Simulation summary

## Y3CTe (Cmcm)
r²SCAN results
calculated bandgap energy: 0.00 eV

## Sn2Co2Hf7 (Imm2, orthorhombic)
r²SCAN results
bare conduction-electron plasma energy Ep: 3.49 eV
smallest eigenvalue of the unscreened plasma frequency tensor: 1.38 eV
ħω of the lowest plasmon: 17.00 eV
solar absorptivity of the opaque material: 45 %
T_vis of a 10 nm film: 25 %
width of the photon-energy range with hyperbolic dispersion: 0.00 eV

## AuPdF5 (P-1, triclinic)
r²SCAN results
effective electron mass at 2° to the [01−1] direction: 2.3 m₀
effective electron mass at 8° to the [011] direction: 4.0 m₀

## Ga3PdLaGe (I4mm, tetragonal)
r²SCAN results
bare conduction-electron plasma energy Ep: 4.04 eV
smallest eigenvalue of the unscreened plasma frequency tensor: 2.56 eV
ħω of the lowest plasmon: 13.98 eV
solar absorptivity of the opaque material: 39 %
T_vis of a 10 nm film: 19 %
width of the photon-energy range with hyperbolic dispersion: 0.00 eV

## Ga3Cu2Sr2 (C2/m, monoclinic)
r²SCAN results
bare conduction-electron plasma energy Ep: 3.96 eV
smallest eigenvalue of the unscreened plasma frequency tensor: 1.98 eV
ħω of the lowest plasmon: 11.61 eV
plasmonic quality factor −ε1/ε2 at 633 nm: 0.46
solar absorptivity of the opaque material: 41 %
T_vis of a 10 nm film: 39 %

## PtNi2Zr (Cmcm, orthorhombic)
r²SCAN results
avg. Im ε_inter for λ from 800 to 2500 nm: 32

## ScPt5 (P-62m)
r²SCAN results
interband contribution to ε2 at 0.5 eV: 119
interband contribution to ε2 at 0.75 eV: 56
interband contribution to ε2 at 1 eV: 42
interband contribution to ε2 at 1.25 eV: 33
interband contribution to ε2 at 1.5 eV: 34
interband contribution to ε2 at 2 eV: 20

## Al4Ni2Co (R-3m, rhombohedral)
r²SCAN results
elastic tensor component C11: 309 GPa
elastic tensor component C12: 90.9 GPa
elastic tensor component C13: 75.8 GPa
elastic tensor component C33: 301 GPa
elastic tensor component C44: 108 GPa
elastic tensor component C14: -1.0 GPa

## GaAu3Y2 (Pmm2, orthorhombic)
r²SCAN results
bare conduction-electron plasma energy Ep: 4.30 eV
smallest eigenvalue of the unscreened plasma frequency tensor: 3.80 eV
ħω of the lowest plasmon: 12.22 eV
plasmonic quality factor −ε1/ε2 at 633 nm: 0.57
solar absorptivity of the opaque material: 38 %
T_vis of a 10 nm film: 40 %

## Bi2CdBaKCs (Pmc2_1, orthorhombic)
r²SCAN+rVV10 results
Cd–Bi nearest-neighbor distance: 3.08 Å
K–Bi nearest-neighbor distance: 3.49 Å
Ba–Bi nearest-neighbor distance: 3.55 Å
Cs–Bi nearest-neighbor distance: 3.64 Å

## La8Al (I4/mmm)
r²SCAN results
density of states at the Fermi level: 1.27 per eV per atom

## ZnMoNbTi (P4mm, tetragonal)
r²SCAN results
Ti 3d contribution to N(EF) in states per eV per Ti atom: 0.89
Nb 4d contribution to N(EF) in states per eV per Nb atom: 1.12
Mo 4d contribution to N(EF) in states per eV per Mo atom: 0.73
Zn 3d contribution to N(EF) in states per eV per Zn atom: 0.024

## AuZr2 (C2/m, monoclinic)
r²SCAN results
Bader partial charge averaged over Zr sites: 0.78 e
Bader partial charge averaged over Au sites: -1.55 e

## ScY3Te6 (R-3, rhombohedral)
r²SCAN + spin-orbit coupling results
spin splitting of the valence band: 0.00 meV
valence-band linear Rashba/Dresselhaus spin-splitting coefficient: 0.00 eV Å
spin-orbit-induced spin splitting in the conduction band: 0.00 meV
conduction band spin splitting parameter αc: 0.00 eV Å

## MnAmSe3 (Cmcm)
HSE results
calculated energy gap for one spin direction: 1.45 eV

## Sn3AuPd4Ca2 (P-4m2, tetragonal)
r²SCAN results
shear modulus: 10.2 GPa
modulus of elasticity: 29.3 GPa
lateral contraction ratio ν: 0.44
crystallographic density Dx: 8.19 g/cm3
bulk modulus B: 70.7 GPa
universal anisotropy factor AU: 7.8

## Zn9Pt2Sc3 (Immm, orthorhombic)
r²SCAN results
density of states at the Fermi level: 0.43 per eV per atom

## MgFeVP4O14 (P1, triclinic)
r²SCAN+U shifted to the HSE06 gap results
refractive index at 589 nm in a direction 57° from the b axis: 1.66
n (λ = 589 nm, E at 41° to c): 1.72
refractive index n at 35° from [100] (λ = 589 nm): 1.74

## ThMn2Si2 (I4/mmm)
r²SCAN results
interband contribution to ε2 at 0.5 eV: 43
interband contribution to ε2 at 0.75 eV: 37
interband contribution to ε2 at 1 eV: 23
interband contribution to ε2 at 1.25 eV: 23
interband contribution to ε2 at 1.5 eV: 25
interband contribution to ε2 at 2 eV: 23

## PdSrSi2 (Cmcm, orthorhombic)
r²SCAN results
wavelength of the dip in reflectivity: 460 nm
dip reflectance: 34 %

## SrAg2Zn5 (Immm)
r²SCAN results
V/N: 19.2 Å³ per atom

## SnNiBa (Pnma, orthorhombic)
r²SCAN results
bare conduction-electron plasma energy Ep: 2.24 eV
smallest eigenvalue of the unscreened plasma frequency tensor: 1.39 eV
ħω of the lowest plasmon: 10.65 eV
solar absorptivity of the opaque material: 51 %
T_vis of a 10 nm film: 43 %
width of the photon-energy range with hyperbolic dispersion: 0.00 eV

## Zn3Ag2Sc3 (P-62m, hexagonal)
r²SCAN results
CIE L*: 81
a*: 0.00
CIELAB b* (+ yellow, − blue): 12
CIE 1976 a,b chroma: 12

## CrGeSe4 (C2/m, monoclinic)
r²SCAN+rVV10 results
worst-axis resistivity scaling figure of merit ρ0 × λ: 133 ×10⁻¹⁶ Ω m²